Crystal & Space group & System & Functional & Remark & Bulk modulus B [GPa] \\
\hline
NiMn$_{4}$C$_{2}$As & P$\bar{6}$m2 & - & r2SCAN & - & 140 \\
ZnAg$_{4}$Sr & P$\bar{6}$m2 & - & HISS & - & 59 \\
Ni3CoPt4 & C2/m & - & EAM (force field) & - & 219 \\
ReMnB$_{8}$ & P2/m & using the MnFeB$_{8}$ cell parameters & r2SCAN & - & 399 \\
AuAgIr$_{4}$Y$_{6}$ & I4/mmm & - & PBEsol & - & 114 \\
MgPb$_{2}$S$_{3}$ & I4/mmm & - & MACE-MPA-0 (machine-learned potential) & - & 33 \\
ZnCd$_{2}$Te$_{3}$ & P3m1 & - & PBEsol & - & 44 \\
MnFe3Co3Pt & P4mm & - & PET-OMat-S (machine-learned potential) & not the ground state & 136 \\
AlCsSe$_{2}$ & C2/c & - & SOGGA & - & 15 \\
CrRhPd6 & P4/mmm & - & MACE-MPA-0 (machine-learned potential) & - & 155 \\
TcCaF$_{6}$ & R$\bar{3}$ & - & PET-MAD-S 1.6 (machine-learned potential) & - & 60 \\
Ta2Re4W & C2/m & - & r2SCAN & - & 320 \\
Co2Fe2PtNi3 & I4mm & - & PBEsol & - & 230 \\
thorium oxyfluoride (ThOF$_{2}$) & Pmmn & - & r2SCAN & doubtful: the cell is unstable against strain in DFT & 168 \\
Zr5Bi & Cmmm & - & PBEsol & - & 99 \\
ordered Mg$_{0.25}$Zn$_{0.75}$Co & P4/mmm & - & MACE-MPA-0 (machine-learned potential) & doubtful: it relaxed to a cell whose proportions differ from the given one's by over 8% & 122 \\
PtPd$_{3}$CoCu$_{5}$ & Pmm2 & - & EAM (force field) & - & 143 \\
Zn$_{2}$Ni$_{4}$ZrGe & P4/mmm & - & PBEsol & - & 167 \\
Mn$_{4}$YBaP$_{4}$ & P4/mmm & - & HSE06 & doubtful & 58 \\
Ni$_{2}$MgO$_{3}$ & C2/c & - & rigid-ion Morse (force field) & not the ground state & 185 \\
Na$_{4}$RbCsAs$_{2}$ & Pmm2 & - & PBEsol & - & 15 \\
AuCo$_{8}$Hf$_{3}$ & R3m & - & MACE-MPA-0 (machine-learned potential) & - & 180 \\
SnInSc$_{4}$C$_{2}$ & P$\bar{6}$m2 & - & r2SCAN & - & 95 \\
CuAgGa2S3Te & Cm & - & MACE-MPA-0+D3(BJ) (machine-learned potential) & - & 63 \\
Zn$_{2}$Ta$_{2}$C & R$\bar{3}$m & - & SevenNet-l3i5 (machine-learned potential) & - & 127 \\
Cu$_{2}$NiFe & I$\bar{4}$m2 & - & EAM (force field) & - & 132 \\
Ga4N2PSb & Amm2 & - & PET-MAD-S 1.6 (machine-learned potential) & - & 96 \\
Na$_{4}$SeO$_{5}$ & I4 & - & MACE-MPA-0 (machine-learned potential) & - & 36 \\
CuSr & P6$_{3}$/mmc & - & r2SCAN & - & 26 \\
AuSbTe & C2/c & - & PET-OMAD-S (machine-learned potential) & doubtful: it relaxed to a cell whose proportions differ from the given one's by over 8% & 38 \\
TaBaO$_{3}$ & Pm$\bar{3}$m & - & WC & - & 197 \\
Cs2Ag2ZrSe4 & C2 & - & PET-MAD-S 1.6+D3(BJ) (machine-learned potential) & - & 23 \\